When SrRhH₇ [R3m, No. 160] is calculated with LDA, the net magnetization is 0.00 μB/atom. We ran PBE on β-divanadium nitride and found that its elastic shear modulus is 145 GPa and its Young's modulus E is 367 GPa.